DFT (r2SCAN) run on orthorhombic scandium gallium sulfide (Sc4GaS2) in #63 finished: bulk modulus B_0 = 91 GPa
r²SCAN+rVV10 run on monoclinic SbO5P in #15 finished: bulk modulus B_0 = 101 GPa
DFT (r2SCAN) run on orthorhombic lanthanum nickel silicide (La2Ni2Si) in #71 finished: bulk modulus B_0 = 71 GPa
r²SCAN+U run on Cu16Mg7FeO32 in C2 finished: bulk modulus B_0 = 86 GPa
DFT (r2SCAN) run on rhombohedral Li-Pd-Sn compound LiPdSn2 in #160 finished: bulk modulus B_0 = 59 GPa
r²SCAN+D4 run on orthorhombic LaSe2S in #63 finished: bulk modulus B_0 = 51 GPa
DFT (r2SCAN) run on Co2Sn3S3 in R-3 finished: bulk modulus B_0 = 99 GPa
DFT (r2SCAN) run on orthorhombic palladium tin selenide (PdSnSe2) in #57 finished: bulk modulus B_0 = 55 GPa